Computed values

optB88-vdW predicts that a sheet of HfSn3Te6S2 (remark: doubtful: it includes the strain energy of another functional's geometry) has an enthalpy of mixing from the two-dimensional end members HfSn3S8 and HfSn3Te8 of the same structure type of -7.111 meV/atom.